Calculated properties

Formula	Symmetry	Case	Theory	Remark	Change in average atomic volume [%]
pyrite-type PdN2	-	Cd-on-Pd substitution (CdPd), 25% Cd-doped	r²SCAN	doubtful	6.237
TiNb3S6	P6322, #182	N-on-S substitution (NS), site fraction 1/24	r²SCAN	doubtful: the cells may be in different spin or electronic states, so their differences needn't come from the stated change	-1.571
Pd9NiSn2	P4/mmm, #123	Pb-on-Sn substitution (PbSn), site fraction 1/4	PBEsol	doubtful	0.906
CaMn4Al8	I4/mmm, #139	Ni-on-Mn substitution (NiMn), 25% Ni-doped	r²SCAN	doubtful	7.016
HfV2MoO6	R3, #146	Ta-on-vanadium substitution (Ta_V) (site 1 of 2), site fraction 1/8	r²SCAN	doubtful	5.615